{"compound": "an intermediate of the gas-phase ligand exchange PtH(CH3)2Cp + AlH3 → PtH2(CH3)Cp + AlH2(CH3)", "system": "singlet, with both the old and the new bonds", "method": "PBE0-D3(BJ)//ωB97X-D3(BJ)", "remark": "not checked against measurements", "enthalpy at 298 K relative to the separated reactants [kJ/mol]": -39.4}